Computed values

ZrTe2S6 (space group C2/m) by TM (remark: doubtful) → electron effective mass 0.55 m0
LiCaCO3F (space group P-6m2) by TASK → electron effective mass 1.59 m0
BaHN (space group I4mm) by OFR2 → electron effective mass 0.45 m0
Sr4SnTe5 (space group R-3m) by PBEsol → electron effective mass 0.25 m0
Ca3Hf2ZrN6 (space group C2/m) by r2SCAN+SOC (remark: doubtful) → electron effective mass 0.29 m0
Sn2Bi2STe4 (space group P-3m1) by r2SCAN+rVV10 → electron effective mass 0.13 m0
LuTaO4 (space group I41/a) by PBEsol (remark: doubtful) → electron effective mass 1.92 m0
NaLi2LaP2 (space group P-3m1) by r²SCAN → electron effective mass 0.49 m0
NaLi3Be2TeS3 (space group Cm) by HISS → electron effective mass 0.75 m0
GeIBr2 (space group C2/m) by r2SCAN+rVV10 → electron effective mass 1.08 m0
Ga2BP3 (space group I-4m2), on the lattice of Al2BP3 by PBEsol → electron effective mass 0.33 m0
RbO (space group Immm) by BLYP → electron effective mass 0.73 m0